First-principles data

BaMgPt (Pnma) was studied in r2SCAN, where its states at the Fermi level equals 0.33 per eV per atom.